DFT results

compound, space group, functional, result
Ir2CoGe4, C2/m, DFT-LDA, electronic density of states near the Fermi level (within about 0.2 eV) 0.455 states/eV per atom
Cs2MgFeH6, P-3m1, DFT-LDA, electron effective mass 0.97 m0